hybrid DFT (HSE06) predicts that Ga-site W in indium gallium zinc oxide (InGaZnO$_4$) [P2/m] (with its cations ordered, in its lowest form at each charge) (remark: the supercell may bias an open shell's anisotropy; not checked against measurements) has a ΔE$_{form}$ at ε$_{vol}$ = -1.5% (hydrostatic), q = +2, E$_F$ at VBM of 184 meV, a ΔE$_{form}$ at ε$_{vol}$ = +1.5% (hydrostatic), q = +2, E$_F$ at VBM of -177 meV, a formation energy at -2% (001) biaxial strain relative to the unstrained crystal, charge state +2, Fermi level at the valence band maximum of -132 meV, a formation energy at +2% (001) biaxial strain relative to the unstrained crystal, charge state +2, Fermi level at the valence band maximum of 127 meV, a change in defect formation energy at -1% strain under uniaxial stress along [100], charge state +2, Fermi level at the VBM of -15 meV and a change in defect formation energy at +1% strain under uniaxial stress along [100], charge state +2, Fermi level at the VBM of 13 meV.

r2SCAN on r2SCAN+rVV10 geometries gives a C atom (in C16H42N4Zr; bonded to 2 H, N and C; one of 8 alike) of reacted Zr(NEt2)4 (turned into C16H42N4Zr (with H2 from the slab, on O)) on α-cristobalite SiO2(101) with 4.9 single silanols per nm² (coverage 0.61 per nm²) (remark: other products may be lower) a Bader charge on C in the ground state of 0.27 e, a C Bader charge (core-hole state, incl. hole charge) of -0.78 e, an adsorbate's uptake of Bader electrons in response to core ionisation (overstates the charge transfer) of 0.07 and a highest minus lowest initial-state C 1s core-level shift (CLS) among like atoms of 0.59 eV.